Calculated properties

1. cubic MnGa₁₂ (#204): r2SCAN meta-GGA magnetization M 0.22 Bohr magnetons per atom
2. tetragonal Ta₂RhRu (#123): r2SCAN meta-GGA volume per atom 15.8 Å³/atom
3. orthorhombic Al₄InNAs₄ (#44): DFT (PBEsol) transverse acoustic velocity vT in polycrystalline form 3.098 km/s, Debye temperature from elastic wave velocities 373.5 K
4. wurtzite indium antimonide, +0.75% uniaxial strain parallel to [0001]: r2SCAN meta-GGA lowest zone-center optical phonon frequency (negative if imaginary) 32.39 cm^-1
5. trigonal ordered TiS₁.₂₅Te₀.₇₅ (#156), +1.2% uniaxial strain parallel to [11-20]: r2SCAN+D3(BJ) lowest zone-center optical phonon frequency (negative if imaginary) 15.83 cm^-1
6. stannite copper cadmium tin sulfide (#121), +1.2% uniaxial strain parallel to [100]: HSE06 hybrid DFT computed direct gap Eg,dir 1.172 eV, energy relative to the unstrained structure 0.417 meV/atom, uniaxial stress (+ tensile, − compressive) 0.527 GPa [measured: unstrained Cu2CdSnS4 (tetragonal, I-42m): band gap = 1.4 eV]
7. tetragonal Rb₂Mg₂AsBi (#99): DFT-LDA volume per atom 30.0 Å³/atom
8. tetragonal ordered MnAl₀.₇₅Ga₀.₂₅Ge (#107): DFT (PBEsol) elastic stiffness constant C13 81.33 GPa, elastic stiffness constant C33 278.4 GPa, elastic stiffness constant C44 72.39 GPa, max. atomic spin moment ms 1.717 μ_B, ν_VRH 0.290, isotropic aggregate VP 5.972 km/s